Computed values

r2SCAN run on Ga₃ZnBa₃ in C2/m finished: mean Bader atomic volume of barium = 32.3 Å^3, mean Bader atomic volume of zinc = 23.7 Å^3, mean Bader atomic volume of gallium = 33.9 Å^3
r2SCAN+rVV10 run on C₁₂H₈Ca₂O₆ in P2₁/c finished: mean Bader atomic volume of calcium = 11.6 Å^3, mean Bader atomic volume of hydrogen = 5.5 Å^3, mean Bader atomic volume of carbon = 9.9 Å^3, mean Bader atomic volume of oxygen = 15.0 Å^3
r2SCAN run on Sc2MgCSb in P4/mmm finished: mean Bader atomic volume of scandium = 11.5 Å^3, mean Bader atomic volume of magnesium = 6.0 Å^3, mean Bader atomic volume of carbon = 20.2 Å^3, mean Bader atomic volume of antimony = 41.0 Å^3
r2SCAN run on Ta₆TiC₃S₆ in C2/m finished: mean Bader atomic volume of titanium = 10.3 Å^3, mean Bader atomic volume of tantalum = 11.6 Å^3, mean Bader atomic volume of carbon = 11.8 Å^3, mean Bader atomic volume of sulfur = 22.2 Å^3